MgMn2Ti in P4/mmm, #123
functional: rSCAN
remark: doubtful
density of states N(E) averaged over approximately E_F ± 0.2 eV: 0.779 states/eV per atom
⟨v_F⟩: 2.496 10⁵ m/s
spin polarisation of the electronic states near the Fermi level: -76.37 %
max. atomic spin moment m_s: 2.749 μB

Sn2S in P6_3/mmc, #194
functional: PET-MAD-S 1.6 (machine-learned potential)
formation energy per atom: 0.0 eV/atom

Ni6CoFe in Pmm2, #25
functional: MACE-MPA-0 (machine-learned potential)
Hill shear modulus: 95.96 GPa
VRH-averaged elastic modulus E: 249.8 GPa
Poisson's ratio (Hill): 0.302
longitudinal wave velocity of the polycrystalline aggregate: 6.205 km/s
polycrystalline shear wave velocity: 3.307 km/s
θ_D from elastic constants: 493.9 K

Ru3V in P6_3/mmc, #194, under +5.4% shear between [0001] and [11-20]
functional: HSE06 hybrid DFT
computed band-gap energy: 0.0 eV

NiNb2Ta8 in C2/m, #12
functional: PET-OMat-S (machine-learned potential)
remark: without LO-TO splitting
maximum zone-center phonon frequency (no LO-TO splitting): 208 cm^-1

C8H8I4 in P2_1/c, #14
functional: HSE06+D3
mean distance between the I site and its first-shell neighbors: 2.092 Å

VNbTa2C3 in Cm, #8
functional: r2SCAN meta-GGA
power reflection coefficient at 589 nm: 51.99 %
589 nm refractive index: 3.709
extinction coefficient κ (λ = 589 nm): 2.955
193 nm refractive index: 2.108
extinction coefficient κ (λ = 193 nm): 2.183

Pt3AgCu4 in P2/m
functional: WC
remark: doubtful: it includes the strain energy of another functional's geometry
formation energy per atom: -0.1 eV/atom